First-principles data

At the ωB97M-V//r2SCAN+rVV10 with a CCSD(T) cluster correction level, the reaction O-SiH2(NEt2)* → O-SiH2(NHEt)* + CH2=CH2 (alkene elimination; following O-H* + SiH2(NEt2)2 → O-SiH2(NEt2)* + HNEt2; the grafted Si is bonded to one O of the surface) on amorphous SiO₂ surface with an OH density of 4.1 nm⁻² (1.45 nm² slab cell) (remark: not checked against measurements; one patch of a glass that a learned potential made) shows a reaction energy including product desorption of 0.97 eV, a ΔE_r to the adsorbed product state, prior to desorption of 0.83 eV and an energy required to desorb the gaseous product of 0.14 eV.

At the DD-PBE0 on HSE06 geometries level, Hf on Si's site in beta-Si3N4 [P63/m] (charge -1, spin 1/2, about Cs symmetry, nucleus: Si with 4 N at 1.65 to 1.75 Å, 3.06 Å from the atom with the most spin, mean of 2 alike) (remark: the isotropic part lacks core polarization) shows a Si-29 contact hyperfine constant of -63.8 MHz and a ²⁹Si dipolar hyperfine coupling T (A∥ = a_iso + 2T) of -3.12 MHz.

At the LAK on r2SCAN geometries level, a Ga atom (neighbours O at 1.80, 1.83, 1.91 and 1.96 Å; nearest metal Zn at 2.83 Å; 3.11 Å from the defect) at an O vacancy (charge +1; the missing O was bonded to 1 Ga and 3 Zn; nearest metals Zn at 1.6 Å, Zn at 1.7 Å, Zn at 2.4 Å, Ga at 3.1 Å and Ga at 3.3 Å) in amorphous Ga-Zn-O with Ga:Zn = 1:1 (remark: a learned potential made the glass; this form is never the stable one in HSE06) shows a s-projected atomic spin population (PAW sphere) of 0.002 electrons, a p-projected spin density integrated over the atomic PAW sphere of 0.000 electrons and a d component of the site-projected spin magnetisation (PAW sphere) of 0.000 electrons.

At the HSE06 on r2SCAN geometries level, an O atom (bonded to 1 In and 3 Zn at 1.88 to 2.26 Å) in a-InGaZnO (In:Ga:Zn = 5:1:6) (undefected host, quenched structure no. 1) (remark: such values missed their lab check; a learned potential made the glass) shows a ¹⁷O QCC (C_Q) of -2.30 MHz.

At the r2SCAN-D4/SMD//B3LYP-D4 level, Si–Ge bond cleavage in Si(GeH₃)F₂-GeH₃ (a cluster model of SiGe) by HF in aqueous solution (explicit solvation by 3 further H2O, 1 mol dm⁻³ etchant, by an associative mechanism) (remark: this method missed its lab check; the change with temperature is unreliable; ωB97M-V's barriers for Ge and SiGe are far above those from measured etch rates) shows a log10(k_Eyring/s⁻¹) per bond at 80 °C with 1 mol/L etchant of 3.1.

At the r2SCAN+rVV10 on rev-vdW-DF2 geometries level, an ordered monolayer of the alcohol C12H26O (R-OH → RO* + ½ H2, R = dodecyl) on bare Cu(111) (remark: not checked against measurements; a small difference, which magnifies errors) shows a grafting energy per additional molecule between grafting densities of 3.64 and 4.55 nm⁻² (negative = favourable) of -1.2 eV and a grafting energy per additional molecule between grafting densities of 4.55 and 5.21 nm⁻² (negative = favourable) of -0.7 eV.

At the r²SCAN level, N on O's site in amorphous In-Ga-Zn oxide (In:Ga:Zn = 2:1:1) (at an O site originally bonded to Zn at 1.92 Å, Zn at 2.02 Å, In at 2.09 Å, In at 2.15 Å, Fermi level at the conduction band minimum, against ½N2 and ½O2) (remark: a learned potential made the glass; not checked against measurements, and a related check on crystals missed; a single hole may be bound too weakly; one site in one model) shows a formation energy at charge 0 of 4.56 eV.

At the HSE06 on r2SCAN+rVV10 geometries level, an R-type WS₂ homobilayer with AbA BcB stacking (P_⊥ = 4 GPa, sites bottom → top, anions uppercase) (remark: not checked against measurements) shows a ΔE_VB at K (two highest valence bands) of 115 meV and a mean on-site electrostatic potential of the top layer with respect to that of the bottom layer of -97.3 mV.